Calculated properties

With PBE, we obtain for Ba3AlAs3 (space group Cmce) (strained +0.75% in shear between [010] and [001]) a computed VBM–CBM gap of 0.67 eV.

With r2SCAN, we obtain for WTiO4 (space group I-4m2) (+3% equibiaxial strain in (001), other strain components zero) a DOS near E_F (about ±0.2 eV) of 0.433 states/eV per atom, an energy relative to the unstrained structure of 39.54 meV per atom and an average of the two in-plane principal stresses (tension taken as positive) of 17.79 GPa.

Calculations on V3Al2N (space group P4_132) (cell parameters taken from V3Ga2N) with revPBE yield a DOS near E_F (about ±0.4 eV) of 0.583 states/eV per atom.

Calculations on FeCoPdCu (space group Pmmm) (+1.5% biaxial strain in the (001) plane) with PET-OMat-S (machine-learned potential) yield a volume per atom of 12.8 A^3/atom.